Computed values

compound & space group & theory & result \\
\hline
silver cadmium iridium hydride (AgCdIrH6) & F-43m & DFT (PBEsol) & m_e* 0.57 mₑ \\
intermetallic LiNbRhTl & F-43m & r2SCAN meta-GGA & average volume per atom 16.1 Å^3/atom \\